gamma′-gallium selenide in R-3m, rhombohedral by HSE → computed band gap Eg 1.70 eV [lab value: GaSe (phase not stated): band gap 2.0 eV]
Mg2Cu in Fddd, (101) surface by r²SCAN → workfunction 3.89 eV